B3LYP-D4/C-PCM run on third intermediate in the aqueous cleavage of the Ge-O bond of Ge(OH)F2-OSiH3 (a cluster model of SiGe's oxide) by OH⁻, 3 further explicit waters, etchant at 1 mol/L, associative path; at this point: adduct finished: interatomic distance r(Ge-O) for the bond to the departing group = 1.846 angstrom
B3LYP-D4/C-PCM run on Ge(OH)3-OGe(OH)3 cluster (model for GeO2) at the second transition state of aqueous Ge-O bond cleavage by acid hydrolysis with H3O⁺, 2 further explicit waters, etchant at 1 mol/L, associative path; at this point: H transfer finished: interatomic distance r(Ge-O) for the bond to the departing group = 1.925 angstrom, imaginary frequency magnitude = 563 cm⁻¹
B3LYP-D4/C-PCM run on second intermediate in the aqueous cleavage of the Ge-O bond of Ge(OH)3-OGe(OH)3 (a cluster model of GeO2) by oxalic acid, 3 further explicit waters, etchant at 1 mol/L, associative path; at this point: adduct finished: interatomic distance r(Ge-O) for the bond to the departing group = 1.779 angstrom